First-principles data

crystal & symmetry & system & theory & result \\
\hline
In4NP2As & R3m & at 6 GPa & DFT-PBEsol & lowest zone-centre optic mode frequency (negative when imaginary) 27.46 cm^-1 \\
orthorhombic B$_2$CoW$_2$ & Immm & - & PET-OMAD-S (machine-learned potential) & bulk modulus 321 GPa \\